Simulation summary

r2SCAN+D3(BJ) gives Zr$_{3}$PtSSe$_{7}$ (P3m1) a mean atomic volume of 24.1 Å^3/atom. MACE-MPA-0 (machine-learned potential) predicts that Al$_{4}$N$_{3}$P (P3m1) (pressure: 6 GPa) has a mean atomic volume of 12.3 Å^3/atom. r²SCAN predicts that LaZr2Ir2 (I4/mmm) has a mean atomic volume of 22.8 Å^3/atom. GGA-PBEsol gives La6N4SO (C2/m) a mean atomic volume of 18.9 Å^3/atom.